Computed values

2H-MoSe2, substitutional Ba impurity at the Mo site; HSE06; distance from the Ba atom to its nearest neighbour, Se (charge -2): 2.89 Å; displacement of the Ba atom from the lattice site (charge -2): 0.02 Å